rev-vdW-DF2 on r2SCAN+rVV10 geometries gives the reaction Si-O + H2 → Si-H + H-O of one molecule with one Si-O bond in Si₂₇C₁₈O₄₅H₅₄ supercell representing low-k OSG (SiCOH) with 2 terminal methyls per 3 Si (attack at the Si of one SiO3C1 unit, 1.63 Å bond picked for low saddle-point energy, leaving O shared by 2 Si with a bridging angle of 134°) (remark: not checked against measurements; the glass is a bond-switching model) a relative energy ΔE of the reactant complex (free gas + empty glass = 0) of 0.07 eV.

PBE0-D3(BJ)//ωB97X-D3(BJ) predicts that the gas-phase ion-pair formation e⁻ + Mo(NtBu)2(NH2) → Mo(NtBu)2⁺ + NH2⁻ + e⁻ (remark: not checked against measurements) has an E_th (thermochemical, 0 K) of 9.58 eV.